Computed values

bond-breaking step that turns adsorbed SiH2F into adsorbed SiHF plus hydrogen adatom on Co/Si-terminated CoSi2(110); harmonic transition-state theory on RPBE//rev-vdW-DF2; lg(k_fwd/s⁻¹) at 200 °C 12.1; lg(k_fwd/s⁻¹) at 300 °C 12.4; lg(k_fwd/s⁻¹) at 400 °C 12.7; common logarithm of the rate constant of the back reaction in s⁻¹ per site, at 300 °C and unit coverages 13.1
reaction Ir(C2H4)2(Cp)* → Ir(cyclo[CCHCHCHCH])(C2H4)2* + H* on Ir(111) precovered with 5.0 O per nm², 1.61 nm² surface supercell; harmonic transition-state theory on r2SCAN+rVV10//rev-vdW-DF2 (remark: the same calculation in rev-vdW-DF2 missed its lab check on clean surfaces' barriers; the barrier may be too low, as DFT didn't follow the whole path; no saddle, as the path falls straight to the products; may be too fast, as any rise to the separated fragments isn't counted); lg(k_fwd/s⁻¹) at 200 °C 12.9; lg(k_fwd/s⁻¹) at 300 °C 12.8; lg(k_fwd/s⁻¹) at 400 °C 12.7
the reaction MoHCp(CO)3* → MoHCp(CO)2* + CO* on Mo(110) precovered with 11.4 O per nm², 1.75 nm² cell; harmonic transition-state theory on RPBE//rev-vdW-DF2 (remark: a bond is so stretched that an adsorbate may be little more than its pieces; it may split as it lands; the layer has a lower arrangement that the search missed; may be too fast, as any rise to the separated fragments isn't counted); lg(k_fwd/s⁻¹) at 200 °C 7.5; lg(k_fwd/s⁻¹) at 300 °C 8.3; lg(k_fwd/s⁻¹) at 400 °C 9.0
reaction Ru(cymene)(chd)* → Ru(chd)* + cymene* on Ru(0001) precovered with 5.0 H per nm², 1.59 nm² cell, chd: 1,3-cyclohexadiene, cymene: p-cymene; harmonic transition-state theory on rev-vdW-DF2 (remark: this method missed its lab check on clean surfaces' barriers; the search may have missed a lower arrangement of the layer; DFT didn't follow the whole path; may be too fast, as any rise to the separated fragments isn't counted); lg(k_fwd/s⁻¹) at 200 °C 2.3; lg(k_fwd/s⁻¹) at 300 °C 4.1; lg(k_fwd/s⁻¹) at 400 °C 5.5